First-principles data

crystal; case; theory; nearest surface Mo distance from adsorbate C [Å]; nearest surface Mo distance from adsorbate H [Å]; nearest surface Mo distance from adsorbate O [Å]; longest carbon-hydrogen bond length in the adsorbate [Å]; r(C–O) within the adsorbate [Å]; r(O–H) within the adsorbate [Å]
CH2OH on the (110) surface of molybdenum precovered with 6.2 bromine atoms per nm²; 1.12 nm² surface supercell; rev-vdW-DF2; 2.30; 2.12; 2.31; 1.13; 1.47; 0.98